At the LAK on r2SCAN geometries level, an In atom (bonded to 5 O and 1 H; to 6 O without the defect; 2.13 Å from the defect) at an O vacancy with one H 3.4 Å away (charge -1; as H on metal; the missing O was bonded to 3 In and 1 Zn; the metals nearest to the vacant site are In at 1.7 Å, In at 2.0 Å, In at 2.4 Å, In at 2.5 Å and Zn at 3.7 Å) in amorphous ternary oxide containing indium and zinc in a mole ratio of 5 to 1 (remark: such values missed their lab check, which had only other elements; a learned potential made the glass; the structure isn't a minimum in HSE06; it may ionize in a larger cell; metals trap two of the electrons, and in HSE06 such forms are almost never as stable as charge +1) shows a ¹¹⁵In quadrupolar coupling constant C_Q of 249 MHz.